threefold-coordinated Ge with two Si and one Ge neighbours and an unpaired dangling bond, near SiO2 on relaxed Si0.25Ge0.75(001), 0.9 Å into the Si0.25Ge0.75 from interface 1, total charge 0, reaction: among the atoms of Ge• + HCl, a step that breaks Cl-H and forms Ge-H and Si-Cl by hybrid DFT (HSE06) (remark: one path at one site in one model; only one step of a longer route, starting from an intermediate; not checked against measurements) => initial-state energy on the reaction path, measured from the bare neutral dangling bond and isolated HCl 0.38 eV